First-principles data

CoIrAl2 (P4/mmm) (4 + 4 superlattice) was studied in PBEsol, where its mean atomic volume equals 12.4 Å^3/atom. HgBeGe₂As₄ (I4̄) was studied in MACE-MPA-0 (machine-learned potential), where its bulk modulus B equals 62 GPa. Zr₄SeS (C2/m) was studied in r2SCAN+SOC, where its calculated band-gap energy equals 0.00 eV. Within PBEsol, MgCdCo2Ni2In2 (P-4m2) (1 + 1 superlattice) is found to have a mean atomic volume of 14.3 Å^3/atom. Al₄Ru₆WTi (Pmma) (superlattice period 2 + 2) was studied in PET-MAD-S 1.6 (machine-learned potential), where its bulk modulus B equals 204 GPa. Within mBEEF, Ba2Mg4CoPt (Amm2) (1 + 1 superlattice) (remark: doubtful: it includes the strain energy of another functional's geometry) is found to have a formation energy of -0.26 eV atom⁻¹. Within r2SCAN, AgFeY₂ (P4/mmm) is found to have a density of electronic states g(E) within roughly 0.4 eV on either side of the Fermi level of 0.920 states/eV per atom, a near-EF spin polarization of -31.26 % and a largest atomic spin magnetic moment of 2.472 μ_B. Within MACE-MPA-0 (machine-learned potential), IrAgCo₆Ta₂Nb₂ (R3m) (superlattice period 2 + 2) is found to have a mean atomic volume of 13.8 Å^3/atom. GaAlCuAgSe₂Te₂ (P2) (superlattice period 2 + 2) was studied in HSE06, where its formation energy equals -0.56 eV atom⁻¹. Within PBEsol, K₂LuLaF₈ (P4/mmm) (superlattice period 2 + 2) is found to have a mean atomic volume of 15.7 Å^3/atom. Sn₂Ca₆O (P3̄m1) was studied in SOGGA, where its mean atomic volume equals 25.6 Å^3/atom. Within PBEsol+SOC, TlInNd₂ (P4/mmm) is found to have a density of electronic states g(E) within roughly 0.4 eV on either side of the Fermi level of 3.213 states/eV per atom, a largest atomic spin magnetic moment of 3.220 μ_B and a largest absolute orbital contribution to an atom's magnetic moment of 2.297 μ_B. Within PET-MAD-S 1.6 (machine-learned potential), Cu₂AgI₂Br₂ (Cmm2) (superlattice period 1 + 1) is found to have a mean atomic volume of 29.7 Å^3/atom. Within r2SCAN, Co₃RuTaTi (R3m) is found to have a lattice parameter along the a axis of 4.728 Å, a unit cell dimension c of 11.98 Å, a calculated density of 10.88 g/cm3, a mean nearest-neighbour distance of 2.504 Å and an average distance from Co to its 6 nearest neighbors of 2.382 Å. W₂TiTa (Pmma) (superlattice period 2 + 2) was studied in PBEsol, where its density of electronic states g(E) within roughly 0.4 eV on either side of the Fermi level equals 1.127 states/eV per atom. CuLiSr₂P₂ (Pmm2) (superlattice period 1 + 1) was studied in PET-OMat-S (machine-learned potential), where its Hill-averaged shear modulus GH equals 36.18 GPa, its Young's modulus (Voigt–Reuss–Hill average) equals 87.87 GPa, its Poisson's ratio (Hill) equals 0.214, its longitudinal sound velocity vl (polycrystalline) equals 5.042 km/s, its aggregate shear-wave velocity VS equals 3.041 km/s and its θD^el equals 358.5 K. Within HSE06, InAlK₂Sb₂ (Cm) (superlattice period 3 + 3) is found to have a formation energy of -0.41 eV atom⁻¹. Within r2SCAN, GaLi₂Rh (P2₁/m) is found to have a formation energy of -0.46 eV atom⁻¹. Within LAK, Cu3Au-type PbPd₃ is found to have a density of electronic states g(E) within roughly 0.4 eV on either side of the Fermi level of 0.444 states/eV per atom. Within HSE06, HfLi2Ag2Hg (Cm) is found to have a formation energy of -0.01 eV atom⁻¹. Within OFR2, WMo (P4/nmm) (superlattice period 4 + 4) is found to have a density of electronic states g(E) within roughly 0.4 eV on either side of the Fermi level of 0.565 states/eV per atom. MgGeSbAs (I2₁2₁2₁) (superlattice period 1 + 1) was studied in r2SCAN, where its mean atomic volume equals 27.9 Å^3/atom. CrMnTi₄ (Cmme) (superlattice period 2 + 2) was studied in r2SCAN, where its total magnetic moment per atom equals 0.33 μB per atom. Within HSEsol, Zr₂ScLaP₄ (P2/m) (superlattice period 1 + 1) is found to have a density of electronic states g(E) within roughly 0.4 eV on either side of the Fermi level of 0.313 states/eV per atom.